When polar orthorhombic Hf0.75Zr0.25O2 (space group 29) with a cation-site Ge fraction of 3.12% (unstressed, one Hf23Zr8GeO64 SQS, uniform polarization inversion, polar → tetragonal → reversed polar) is calculated with DFT-LDA (remark: not checked against measurements), the switching barrier is 44.2 meV per formula unit, the energy of the reversed state relative to the start, with the dopants left in place is -1.1 meV per formula unit and the spontaneous polarization (half the charge switched along c) is 53.1 μC/cm². When the vapor-phase ligand metathesis of NbBr5 with SiH2Cl2 giving NbHBr4 and SiHBrCl2 is calculated with ωB97M-V//ωB97X-D3(BJ) (remark: not checked against measurements), the activation enthalpy at 298 K (from separated reactants, singlet path) is 59.9 kJ/mol. When a nearest-neighbor C(O)–Ge(Ga) pair in monoclinic Ga2O3 (charge 0, spin 1/2, on the Ga site with 4 O at a mean 1.84 Å and the O site with 3 Ga at a mean 1.87 Å, about C1 symmetry, nucleus: O with 1 Ge at 1.79 Å and 2 Ga at 1.98 to 2.03 Å, 2.97 Å from the atom with the most spin) is calculated with PBEsol on HSE06 geometries (remark: the sign means little, as η is near 1), the quadrupole coupling eQVzz/h of ¹⁷O is 5.41 MHz. We ran rev-vdW-DF2//r2SCAN+rVV10 on the ligand transfer F* + GaCl3 → Cl* + GaFCl2, which hands Cl to a top Al atom (originally bonded to 3 O and 3 F) on fluorinated α-Al2O3 (0001) surface with an F coverage of 15.3 nm⁻² (A = 1.37 nm² per surface cell) (remark: not checked against measurements) and found that its adsorption energy before reaction (negative if bound) is -0.32 eV and its reaction energy (from the separated reactants to the separated products, in the surface's lowest form found) is 1.44 eV. When the aqueous conversion of [Ba(HO2)(OH)(H2O)5] (capped trigonal prismatic, singlet, ligand bound by 1 OH, protonated at coordinated O) to [Ba(HO2)(OH)(H2O)4] (capped trigonal prismatic, singlet, ligand bound by 1 O and 1 OH, protonated at coordinated O) (balanced by liquid water; ligand, in any protonation state: peroxide) is calculated with ωB97M-V/SMD//B3LYP-D4 with 12 explicit outer waters and a learned potential's vibrations (remark: not checked against measurements; unsure by about 10 kJ/mol; a species may have a lower form), the standard Gibbs energy change at 25 °C is 16.0 kJ/mol. When the reaction MoO2(acac)2(g) + 2 O2(g) → Mo(s) + 10 CO(g) + 7 H2(g) (acac: acetylacetonate) is calculated with CCSD(T) with measured sublimation enthalpies, the reaction enthalpy at 298 K is 0.90 eV. We ran HSE06 hybrid DFT on W on Hf's site next to a vacancy of Hf in monoclinic HfO2 in P21/c (charge -3, spin 1/2, about C1 symmetry, nucleus: W with 7 O at 1.81 to 2.31 Å, part of the defect and with the most spin) (remark: transition-metal guests' couplings missed their lab check; the orbital term is left out, and may be large; the isotropic part lacks core polarization; in a test radical the isotropic part was over 25% off the all-electron value) and found that its axial ¹⁸³W hyperfine coupling b (A∥ = a + 2b) is -33.5 MHz. When the antimony-doped silicon cluster model SiF3–SbH2 undergoing Si–Sb bond cleavage by OH⁻ (aq) (with 3 extra explicit water molecules and 1 M etchant, via an associative route) is calculated with DLPNO-CCSD(T)/CBS//B3LYP-D4 plus ωB97M-V/SMD solvation (remark: this method missed its lab check; no saddle was found, so a constrained structure stands in for it), the Gibbs energy of the first transition state relative to the separated reactants (Si-O forms and H transfer, 25 °C) is 38.3 kJ/mol. We ran HSE06 on r2SCAN geometries on an O atom (bonded to 3 In and 1 Zn; 2.74 Å from the defect) at an O vacancy (charge +2; the missing O was bonded to 1 In and 3 Zn; nearest metals Zn at 2.3 Å, In at 2.3 Å, Zn at 2.6 Å, Zn at 2.7 Å and Zn at 2.7 Å) in amorphous In-Zn-O with In:Zn = 1:3 (remark: such values missed their lab check; a learned potential made the glass) and found that its quadrupole coupling C_Q of ¹⁷O is 1.89 MHz. We ran r2SCAN+rVV10//rev-vdW-DF2 on the decomposition of chemisorbed or physisorbed CH3C(CH)OH to surface-bound CH3C(CH)O and H on Co/Si-terminated CoSi2(110) (remark: the same calculation in rev-vdW-DF2 missed its lab check) and found that its activation barrier from the adsorbed reactant is 0.49 eV. When a C atom (in C5H5Ni; bonded to H, 2 C and Ni; one of 5 alike) of reacted NiCp2 (split into C5H5Ni (on N) and C5H5 (on Ti)) on clean TiN(100) slab (adsorbed at a surface density of 0.86 × 10¹⁴ per cm²) is calculated with RPBE ΔSCF on r2SCAN+rVV10 geometries (remark: not checked against measurements; other products may be lower), the core-level C 1s binding-energy shift (relative to C bonded to 4 H in gaseous CH4, after adding the adsorbate-free surface's work function) is -3.37 eV. When the removal of one surface atom as GeCl(g) on H-terminated Ge(100)-(2×1), one H per dimer atom, after substituting Cl for 1.6 H per nm² (A = 1.28 nm² per surface cell) is calculated with r2SCAN+rVV10 (remark: not checked against measurements; an upper bound), the removal energy (at the easiest site found, with any ligands taken from the surface) is 5.12 eV. We ran r2SCAN+rVV10 on monoclinic (P21/c) HfO2 with Y on 6.25% of the cation sites and compensating vacancies on 1.56% of the O sites (clamped to the polar phase's (001) plane at 0% biaxial strain, in its own lowest orientation, one quasi-random Hf30Y2O63 cell) (remark: not checked against measurements) and found that its energy relative to the polar Pca21 film is -27.4 meV per formula unit. When a Zn atom (bonded to 4 O; 3.58 Å from the defect) at an O vacancy with one H 2.5 Å away (charge -1; as H on metal; the missing O was bonded to 4 In; the metals nearest to the vacant site are In at 1.6 Å, In at 1.9 Å, In at 2.4 Å, In at 2.6 Å and Zn at 3.6 Å) in amorphous In-Zn-O with In:Zn = 2:1 is calculated with HSE06 on r2SCAN geometries (remark: such values missed their lab check; a learned potential made the glass; it may ionize in a larger cell; metals trap two of the electrons, and in HSE06 such forms are almost never as stable as charge +1), the quadrupole coupling C_Q of ⁶⁷Zn is 10.4 MHz. We ran r2SCAN-D4//PBE0-D3(BJ) on gaseous IrCl3 and found that its energy of the singlet relative to the triplet is 18.7 kJ/mol. When the AsH3/InP(110) adsorption system with a bare substrate (adsorbed without dissociation, 0.68/nm²) is calculated with r2SCAN+rVV10, the net Bader charge on the adsorbate is 0.11 e and the vacuum level shift on adsorption is -0.44 eV. We ran r2SCAN meta-GGA on a Ga atom (bonded to 5 O; 2.86 Å from the defect) at an O vacancy holding one H (charge +1; as H on metal; the missing O was bonded to 3 Ga; nearest metals Ga at 1.9 Å, Ga at 1.9 Å, Ga at 2.6 Å, In at 3.2 Å and Ga at 3.3 Å) in amorphous In-Ga-O with In:Ga = 1:2 (remark: such values missed their lab check; a learned potential made the glass) and found that its quadrupole coupling C_Q of ⁷¹Ga is 16.0 MHz and its field-gradient asymmetry η is 0.47. When an O atom (bonded to 3 Ga; 3.46 Å from the defect) at an O vacancy with one H 2.2 Å away (charge -1; as H on metal; the missing O was bonded to 3 Ga; the metals nearest to the vacant site are Ga at 1.5 Å, Ga at 1.6 Å, Ga at 2.2 Å, In at 3.2 Å and Ga at 3.4 Å) in amorphous In-Ga-O with In:Ga = 1:5 is calculated with r2SCAN meta-GGA (remark: such values missed their lab check; a learned potential made the glass; metals trap two of the electrons, and in HSE06 such forms are almost never as stable as charge +1), the quadrupole coupling C_Q of ¹⁷O is 5.18 MHz and the field-gradient asymmetry η is 0.08. When zinc and hafnium co-doped AlN, hexagonal BN-like polymorph with planarity enforced, 16.7% and 16.7% of cation sites respectively (pinned to the wurtzite polymorph's (0001) surface mesh, biaxial in-plane strain of +2%, cation disorder from a single Al32Zn8Hf8N48 SQS) is calculated with DFT-LDA (remark: not checked against measurements), the lattice constant a is 3.256 Å and the lattice constant c is 4.446 Å. We ran HSE06 hybrid DFT on a regular Ga atom (as a self-trapping site) near the interface of amorphous Al2O3 on amorphous InGa3Zn2O8 (distance to interface 1 = 4.1 Å, in a-InGa3Zn2O8, O coordination number 4) (remark: one site in one model; shallow levels aren't counted) and found that its stable charge across the gap of amorphous InGa3Zn2O8 is 0.00 e. When polar orthorhombic (Pca21) HfO2 with uncompensated vacancies on 1.56% of the O sites (clamped to the polar phase's (001) plane at 0% biaxial strain, in its own lowest orientation, Hf32O63 cell) is calculated with r2SCAN+rVV10 (remark: not checked against measurements), the energy relative to the polar Pca21 film is 0.0 meV per formula unit. We ran optB88-vdW on rev-vdW-DF2 geometries on an ordered monolayer of the carboxylic acid C13H23F3O2 (R-COOH → RCOO* + ½ H2, R = 12,12,12-trifluorododecyl) on unmodified RuAl (110) surface (remark: not checked against measurements; r2SCAN+rVV10's magnetism here may be an artefact; a small difference, which magnifies errors) and found that its reaction energy per added molecule (on going from 3.19 to 3.99 per nm², negative if favourable) is -2.9 eV. When a nearest-neighbor Ga(Zn)–Li(Zn) pair in monoclinic InGaZnO4 in P2/m (Ga and Zn ordered in rows, charge +1, spin 1/2, about C1 symmetry, nucleus: O with 1 Ga at 1.92 Å, 1 Li at 2.01 Å and 1 Zn at 2.04 Å, with the most spin) is calculated with HSE06 hybrid DFT, the net p spin on the atom (in its PAW sphere) is 0.678 electrons. We ran LAK + Landauer transport on Al-for-Ni substitution at the (111) twin boundary of MnP-structure NiSi (solute coverage of 2.63 nm⁻²) (remark: the same calculation in r2SCAN missed its lab check on pure metals' clean boundaries; the solute changed the boundary's structure; may not be converged) and found that its specific resistance added to the clean boundary's is -0.27 fΩ m², its specific resistance is 1.36 fΩ m², its mean electron reflection probability is 45.2 % and its Landauer conductance per area is 0.3330 ×10¹⁵ S/m².